DFT results

Re2NbS3Se3 (P3m1, no. 156) by DFT-LDA (remark: doubtful: it includes the strain energy of another functional's geometry) => energy of formation -0.55 eV/atom
H3CdSI3 (P1, no. 1) by PET-MAD-S 1.6+D3(BJ) (machine-learned potential) => energy of formation -0.46 eV/atom
Cd2SeTe (P4/nmm, no. 129) by r2SCAN+rVV10 => energy of formation -0.49 eV/atom
AgNi2Co3Sb6 (R-3, no. 148) by HSE06 hybrid DFT (remark: doubtful: it includes the strain energy of another functional's geometry) => energy of formation -0.02 eV/atom